Calculated properties

| Compound | Symmetry | System | Method | Remark | Result |
|---|---|---|---|---|---|
| gas-phase ion-pair formation e⁻ + hfac → CF3C(O)CHCO⁻ + CF3⁺ + e⁻ | - | parent molecule: the neutral radical of the hexafluoroacetylacetonato ligand | ωB97M-V//ωB97X-D3(BJ) | not checked against measurements | thermochemical threshold energy at 0 K 8.74 eV |
| clean Ru(0001) | - | pyridine adsorbed, 1.01 nm² cell | r²SCAN+rVV10 | - | change in the cell's dipole moment on adsorption (positive if its positive end points outward) 0.47 e Å; change in work function on adsorption -0.87 eV; zero-point correction to the adsorption energy -0.07 eV |
| BN | F-43m | in tension along [111], other stresses relaxed | r2SCAN | - | transverse strain (along [1-10], at 10% tensile strain) -0.7 %; transverse strain (along [1-10], at 10.6% tensile strain) -0.7 %; transverse strain (along [1-10], at 11.2% tensile strain) -0.8 %; transverse strain (along [1-10], at 12.5% tensile strain) -1.0 % |
| reaction MoH(Cp)* → Mo(Cp)* + H* on Mo(111) | - | - | rev-vdW-DF2 | this method puts whole depositions too far uphill | reaction energy (each species adsorbed separately) -0.13 eV |
| clean Si(001)-(2×1) surface | - | reaction Sb (adatom) + Si (top layer) → Sb (top layer) + Si (adatom) (an adatom's exchange into the top layer), 2.36 nm² cell | RPBE//r²SCAN+rVV10 | not checked against measurements; a bare dimer is flat rather than buckled in some state; other bonds change too | reaction energy 0.27 eV |
| single gas-phase pair of neutral Zr and Cs atoms | - | lowest electronic state found | scalar-relativistic r²SCAN | - | energy of the next electron configuration found above the lowest (1.2 Å apart) 0.18 eV; energy of the next electron configuration found above the lowest (1.3 Å apart) 0.11 eV; energy of the next electron configuration found above the lowest (1.4 Å apart) 0.33 eV; energy of the next electron configuration found above the lowest (1.5 Å apart) 0.10 eV; energy of the next electron configuration found above the lowest (1.6 Å apart) 0.11 eV; energy of the next electron configuration found above the lowest (1.8 Å apart) 0.16 eV |
| H-terminated Si(110) (one H per top-layer Si atom) | - | reaction Si-H* + SiH3Cl → Si-Cl* + SiH4, 1.25 nm² cell, gas at 10 Pa | transition-state theory on rev-vdW-DF2//r²SCAN+rVV10 | not checked against measurements | Arrhenius activation energy of desorption of the gaseous product (250 °C) 0.01 eV; log10 of the rate constant of desorption of the gaseous product in s⁻¹ (250 °C) 12.6 |
| H atom transfer from adsorbed C<sub>2</sub>H<sub>4</sub> to the Si-terminated CoSi<sub>2</sub>(111) surface, leaving CH<sub>2</sub>CH* | - | - | RPBE//rev-vdW-DF2 | - | activation barrier from the adsorbed reactant 0.95 eV; energy of the transition state relative to the gas-phase reactant 0.84 eV |
| NH<sub>3</sub>(ads) → NH<sub>2</sub>(ads) + H(ads) on MeCp-covered Ir(111) (1.9 MeCp/nm²) | - | 1.61 nm² cell | RPBE//rev-vdW-DF2 | the clean surface's cell may differ in width | energy of the transition state less that on the clean surface, both relative to the gas 0.26 eV |
| Al | Fm-3m | H-S pair (interstitial H and S off-centre on a vacant Al site), 108-site supercell, 2.52 Å apart, sharing no host neighbours, H beside 3 Al, S beside 3 Al | r2SCAN | not checked against measurements; may include binding to the vacancy beside S | binding energy (positive if they attract) 0.415 eV |
| Al<sub>7</sub>BN<sub>8</sub> | Cm, monoclinic | Hf at the Al position (Hf<sub>Al</sub>), an ordered alloy, on the 4b site with 4 N neighbours at a mean 1.90 Å | DD-RSH-CAM | a lower state may be missing; this method missed its lab check on levels | zero phonon line (hole capture at charge 0) 4.32 eV; relaxation energy (hole capture at charge 0) 1.08 eV; mean phonon energy (hole capture at charge 0) 84 meV; lower bound on the Huang Rhys factor (hole capture at charge 0) 12.9; classical barrier to nonradiative capture (hole capture at charge 0) 2.42 eV; emission peak if radiative (hole capture at charge 0) 3.24 eV |
| bare Pt(111) | - | reaction Ru(tmm)(CO)3 → Ru(tmm)(CO)2* + CO* (Ru(tmm)(CO)3 = tricarbonyl(trimethylenemethane)ruthenium) at a full inhibitor layer of butanethiol (bound by BuSH → C4H9S* + ½ H2; 5.4 per nm²), less one molecule per cell,, 1.67 nm² cell | optB88-vdW//r²SCAN+rVV10 | not checked against measurements; a higher saddle may lie on the way; from a constrained structure, not a true saddle | transition-state energy (relative to the separated reactants) -0.08 eV; activation barrier (from the adsorbed state) 0.72 eV; shift of the transition-state energy by the inhibitor (inhibited less uninhibited surface, each at its best site) 2.95 eV |
| gas-phase dissociative ionization e⁻ + RhMeF2 → RhF2 + CH3⁺ + 2 e⁻ | - | - | CCSD(T)//ωB97X-D3(BJ) | not checked against measurements | thermochemical threshold energy at 0 K 11.71 eV |
| nickel disilicide | Fm-3m, cubic | O atoms dispersed at random in the lattice interstices, 5.8 per 100 lattice sites | LDA on PBEsol geometries | not fully relaxed | density of states at the Fermi level 0.29 states/(eV atom) |
| clean Cu(111) | - | Br atom (bonded to 3 Cu of the surface) of reacted BBr3 (split into BBr2 (on Cu) and Br (on Cu)), coverage 1.14 per nm² | r²SCAN on r²SCAN+rVV10 geometries | other products may be lower | Bader charge of Br (ground state) -0.45 e; Bader charge of Br (with the core hole, counting its charge) 0.03 e; adsorbate's gain of Bader electrons with the core hole (which overstates the charge transfer) 0.60 |
| monoclinic gallium sesquioxide | - | H-C pair (H<sub>i</sub>–C<sub>O</sub>), charge +3, at a 3-fold site of O, C1 but nearly Cs symmetry, local vibrational mode: the 3rd highest of 5, a bend or wag of H across its bond to C | r2SCAN | - | isotope shift of the harmonic wavenumber (D in place of the defect's H) -359.9 cm-1; harmonic H/D wavenumber ratio (D in place of the defect's H) 1.363; isotope shift of the harmonic wavenumber (¹³C in place of ¹²C at the defect's C) -1.3 cm-1 |